YPdAg [Cmcm] by r²SCAN → cell volume per atom 20.4 Å³ per atom